{"compound": "wurtzite AlN", "space_group": "P63mc", "system": "Sc on Al's site next to Si on Al's site, charge 0, spin 1/2, about C1 symmetry, nucleus: Sc with 4 N at 2.05 to 2.13 Å, part of the defect and with the most spin", "method": "HSE06", "remark": "not checked against measurements", "nuclear quadrupole coupling constant of ⁴⁵Sc [MHz]": -20.9, "asymmetry parameter η": 0.79}
{"compound": "HfO₂", "space_group": "#29", "system": "C-on-O substitution complexed with a Sc-on-Hf substitution, charge 0, spin 1/2, on the O site with 3 Hf at a mean 2.10 Å, about C1 symmetry, nucleus: Sc with 6 O at 2.05 to 2.31 Å and 1 C at 2.21 Å, part of the defect, 2.21 Å from the atom with the most spin", "method": "r²SCAN on HSE06 geometries", "remark": "not checked against measurements; this charge is never the stable one; the electron may be partly the host's own", "nuclear quadrupole coupling constant of ⁴⁵Sc [MHz]": 25.1}
{"compound": "4H-SiC", "system": "Cl-on-C substitution complexed with a Sc-on-Si substitution, 4H polytype, charge -1, spin 1/2, on the hexagonal site of C and the quasi-cubic site of Si, about C1 symmetry, nucleus: Sc with 3 C at 2.06 to 2.14 Å and 1 Cl at 2.33 Å, part of the defect, 3.7 Å from the atom with the most spin", "method": "r²SCAN on HSE06 geometries", "remark": "not checked against measurements", "nuclear quadrupole coupling constant of ⁴⁵Sc [MHz]": -28.5}